crystal & symmetry & functional & mean atomic volume [Å³ per atom] \\
\hline
Rb2OsO4 & I-42m & HSE06 hybrid DFT & 25.9 \\
La$_{2}$Y$_{4}$Sn$_{3}$N$_{2}$ & No. 119 & DFT (PBEsol) & 25.7 \\